We ran PBEsol on monoclinic SnPbK2GeS4 (Cm) and found that its formation energy from the elements is -0.7 eV atom⁻¹.

When rhombohedral Bi4SeS2 (R-3m) is calculated with HSE06 (remark: doubtful: it includes the strain energy of another functional's geometry), the formation energy from the elements is -0.2 eV atom⁻¹.